DFT results

| Crystal | Symmetry | Functional | Result | experiment |
|---|---|---|---|---|
| orthorhombic hafnium cobalt germanide HfCoGe | Pnma, No. 62 | r²SCAN | density 11.38 g/cm³; energy above competing phases -74 meV/atom; cohesive energy 5.64 eV/atom; states at Fermi level 0.41 per eV per atom | - |
| trigonal ThGaSbO6 | P312, No. 149 | r²SCAN | density 7.39 g/cm³; energy above competing phases 21 meV/atom; cohesive energy 5.73 eV/atom | - |
| rhombohedral titanium vanadium oxide TiVO3 | R3c, No. 161 | r²SCAN | density 4.77 g/cm³; energy above competing phases -24 meV/atom; cohesive energy 6.56 eV/atom | - |
| CaGeO3 perovskite | Pnma, No. 62 | r²SCAN | density 5.13 g/cm³; energy above competing phases 60 meV/atom; cohesive energy 5.34 eV/atom | density 5.17 g/cm³ (perovskite) |
| alpha-PbO2-type GeO2 | Pbcn, No. 60 | r²SCAN+rVV10 | density 6.38 g/cm³; cohesive energy 5.12 eV/atom | GeO2 (phase not stated): density 4.25 g/cm³, cohesive energy 5.01 eV per atom (heats of formation) |
| monoclinic TlSeS | C2, No. 5 | r²SCAN+rVV10 | density 6.52 g/cm³; energy above competing phases 97 meV/atom; cohesive energy 2.86 eV/atom | - |
| monoclinic barium calcium bromide BaCaBr4 | P2/c, No. 13 | r²SCAN+rVV10 | density 3.96 g/cm³; energy above competing phases 27 meV/atom; cohesive energy 4.13 eV/atom | - |
| Sr3GaN3 | P63/m | r²SCAN | density 4.64 g/cm³; energy above competing phases -30 meV/atom; cohesive energy 4.03 eV/atom | density 4.616 g/cm³ (hexagonal, 235 K, calculated from X-ray cell) |
| orthorhombic Y2SeS2 | Pnma, No. 62 | vdW-DF-cx | density 4.85 g/cm³; energy above competing phases 14 meV/atom | - |
| monoclinic manganese iron niobium oxide MnFe3Nb8O24 | P2, No. 3 | r²SCAN+U | density 5.36 g/cm³; energy above competing phases 0 meV/atom | - |
| orthorhombic tungsten molybdenum manganese boride W2MoMn3B4 | Amm2, No. 38 | r²SCAN | density 10.87 g/cm³; energy above competing phases 18 meV/atom; cohesive energy 6.02 eV/atom; states at Fermi level 0.30 per eV per atom | - |
| orthorhombic Mg4AuHg intermetallic | Pmc2_1, No. 26 | r²SCAN | density 6.90 g/cm³; energy above competing phases 3 meV/atom; cohesive energy 2.16 eV/atom; states at Fermi level 0.27 per eV per atom | - |